Q: What does r2SCAN meta-GGA give for Ga substituting for Al in B2 NiAl (Pm-3m) (12.5% Ga)?
A: The DOS within ~0.4 eV of E$_F$ is 0.435 states/eV per atom.

Task: estimate the MS2 result for Cu3Au-type Ir$_3$Hf.
Answer: DOS within ~0.4 eV of E$_F$ 0.731 states/eV per atom

Task: estimate the DFT (PBEsol) result for a neutral Ni vacancy (site 2 of 8) in ordered Ni$_2$Ge$_{0.25}$Si$_{0.75}$ (Pm) (24 atoms/cell).
Answer: DOS within ~0.4 eV of E$_F$ 0.427 states/eV per atom

Q: What does PBE+D3(BJ) give for a neutral S vacancy (site 1 of 4) in NbMo3S8 (P-6m2) (36-atom cell)?
A: The DOS within ~0.4 eV of E$_F$ is 0.235 states/eV per atom.

Q: What does DFT (PBEsol) give for Sb substituting for Ge in LaAl2Ge2 (P-3m1) (1 in 12)?
A: The DOS within ~0.4 eV of E$_F$ is 0.367 states/eV per atom.

Task: estimate the DFT (PBEsol) result for B$_4$N$_3$As (Pmm2).
Answer: DOS within ~0.4 eV of E$_F$ 0.040 states/eV per atom

Task: estimate the DFT (PBE) result for a P-for-C substitution (site 1 of 6) in NbSiC$_2$ (P3m1) (1 out of 18) (remark: doubtful: the average over energy may be far from the value at the Fermi level itself, and can even change the other way).
Answer: DOS within ~0.4 eV of E$_F$ 0.328 states/eV per atom

Q: What does DFT (PBEsol) give for a Sn-for-Pb substitution (next to 10 Pb and 2 Sb) in lead antimonide (Pb$_4$Sb) (P$\bar{1}$) (1 out of 28) (remark: doubtful: the cells may differ in a second way, such as a distortion that only some of them made, so their differences needn't come from the stated change)?
A: The DOS within ~0.4 eV of E$_F$ is 0.549 states/eV per atom.

Q: What does PBE+D3(BJ) give for a neutral Ta vacancy in TaNbS4 (P63/mmc) (36-atom cell)?
A: The DOS within ~0.4 eV of E$_F$ is 0.522 states/eV per atom.

Task: estimate the DFT-LDA result for Sb substituting for Sn in alpha-SnO (P4/nmm) (12.5% Sb).
Answer: DOS within ~0.4 eV of E$_F$ 0.112 states/eV per atom

Q: What does rSCAN give for an Au-for-Pt substitution (site 1 of 2) in zirconium titanium platinum silicide (ZrTiPt$_2$Si$_4$) (Pm) (doped with 25% gold)?
A: The DOS within ~0.4 eV of E$_F$ is 0.367 states/eV per atom.

Task: estimate the DFT (PBE) result for Li substituting for Ag in AgO (P42/mmc) (12.5% Li) (remark: doubtful: the average over energy may be far from the value at the Fermi level itself, and can even change the other way).
Answer: DOS within ~0.4 eV of E$_F$ 0.474 states/eV per atom

Q: What does r2SCAN meta-GGA give for TiNi3-type Pd$_3$Th?
A: The DOS within ~0.4 eV of E$_F$ is 0.213 states/eV per atom.

Q: What does DFT-LDA give for intermetallic Fe$_3$CoPdNi (Amm2)?
A: The DOS within ~0.4 eV of E$_F$ is 0.989 states/eV per atom, the spin polarization near the Fermi level is -50.42 % and the largest on-site spin moment is 2.767 μ_B.

Q: What does RPBE give for titanium molybdenum selenide (TiMoSe$_4$) (P$\bar{6}$m2)?
A: The DOS within ~0.4 eV of E$_F$ is 0.279 states/eV per atom.

Task: estimate the PBE+D3(BJ) result for niobium tungsten selenide (NbW$_3$Se$_8$) (Pmm2).
Answer: DOS within ~0.4 eV of E$_F$ 0.265 states/eV per atom

Task: estimate the DFT (PBE) result for Ni2AsSb (P-6m2).
Answer: DOS within ~0.4 eV of E$_F$ 0.578 states/eV per atom

Q: What does DFT (PBEsol) give for a Na-for-Hf substitution in ordered Hf$_{0.5}$Ti$_{0.5}$N (P4/mmm) (1 out of 8)?
A: The DOS within ~0.4 eV of E$_F$ is 0.378 states/eV per atom.

Q: What does DFT-LDA give for a Bi-for-Sb substitution in gold antimonide (Au$_5$Sb) (R32) (1 out of 4)?
A: The DOS within ~0.4 eV of E$_F$ is 0.289 states/eV per atom.

Task: estimate the DFT (PBEsol) result for Ge$_3$Si$_3$C (Cm).
Answer: DOS within ~0.4 eV of E$_F$ 0.079 states/eV per atom

Q: What does r²SCAN+D3(BJ)-ATM give for B substituting for C in Nb2CN (P-6m2) (1 in 12)?
A: The DOS within ~0.4 eV of E$_F$ is 0.498 states/eV per atom.

Task: estimate the r2SCAN meta-GGA result for titanium tungsten silicide (Ti$_3$WSi$_8$) (C2).
Answer: DOS within ~0.4 eV of E$_F$ 0.376 states/eV per atom

Q: What does DFT (PBEsol) give for Ga substituting for Al (10-fold site) in PtCuAl4 (R-3m) (1 in 16)?
A: The DOS within ~0.4 eV of E$_F$ is 0.343 states/eV per atom.

Q: What does r²SCAN+rVV10 give for vanadium molybdenum nitride (VMoN$_2$) (P6$_3$/mmc)?
A: The DOS within ~0.4 eV of E$_F$ is 0.272 states/eV per atom.